## CoVSe4 [#65]
PW91 results
heat of formation: -0.3 eV per atom

## Ag2CuSn [#156]
DFT-PBEsol results
remark: doubtful: it includes the strain energy of another functional's geometry
heat of formation: 0.2 eV per atom

## SnPb2SeTe2 [#44]
DFT-PBE results
heat of formation: -0.4 eV per atom

## La5ScO9 [R3]
DFT-PBE results
heat of formation: -3.4 eV per atom

## Cu2Co2N [#123]
DFT-PBEsol results
heat of formation: 0.3 eV per atom

## NiPdGe [#129]
SevenNet-0 (machine-learned potential) results
heat of formation: -0.5 eV per atom

## In2O2Te [I4/mmm]
vdW-DF-cx results
remark: doubtful: it includes the strain energy of another functional's geometry
heat of formation: -1.0 eV per atom

## BiSbTe3 [Cm]
PET-MAD-S 1.6+D3(BJ) (machine-learned potential) results
heat of formation: -0.2 eV per atom

## K3TaBi2O9 [#123]
DFT-PBE results
remark: doubtful: it includes the strain energy of another functional's geometry
heat of formation: -1.5 eV per atom

## Al2InGaSe6 [#164]
PET-MAD-S 1.6 (machine-learned potential) results
heat of formation: -0.7 eV per atom

## TaAs [#194]
DFT-PBEsol results
remark: doubtful: it includes the strain energy of another functional's geometry
heat of formation: -0.5 eV per atom

## SrAl2B2Se7 [#155]
PBE+D3(BJ) results
heat of formation: -0.5 eV per atom

## AuO2 [I41/amd]
MACE-MPA-0 (machine-learned potential) results
heat of formation: 0.1 eV per atom

## InGa2YN4 [#111]
SevenNet-0 (machine-learned potential) results
heat of formation: -0.5 eV per atom

## GaAl2PAs2 [I-4m2]
PET-OMAD-S (machine-learned potential) results
heat of formation: -0.4 eV per atom

## B2NP [#12]
PET-MAD-S 1.6 (machine-learned potential) results
remark: doubtful: it includes the strain energy of another functional's geometry
heat of formation: -0.3 eV per atom

## SnHgSe2 [#166]
DFT-PBEsol results
heat of formation: -0.3 eV per atom

## Hf2CoPd2Si4 [#44]
DFT-PBE results
heat of formation: -0.3 eV per atom

## TiWSi4 [Amm2]
RPBE results
remark: doubtful: it includes the strain energy of another functional's geometry
heat of formation: -0.2 eV per atom

## ordered Ta0.25Nb0.75P [#25]
DFT-PBE results
remark: doubtful: it includes the strain energy of another functional's geometry
heat of formation: -0.8 eV per atom

## PtIr3Ge4 [#6]
RPBE results
remark: doubtful: it includes the strain energy of another functional's geometry
heat of formation: -0.3 eV per atom

## LiGaS2 [#160]
PBE+D3(BJ) results
remark: doubtful: it includes the strain energy of another functional's geometry
heat of formation: -1.0 eV per atom

## HfO2 [Pca21]
DFT-r2SCAN results
remark: doubtful: it includes the strain energy of another functional's geometry
heat of formation: -3.8 eV per atom
experimental value: HfO2 (phase not stated): formation enthalpy = -271 kcal/mol, or -3.92 eV/atom (298 K)

## W2MoO9 [#164]
MS2 results
remark: doubtful: it includes the strain energy of another functional's geometry
heat of formation: -2.0 eV per atom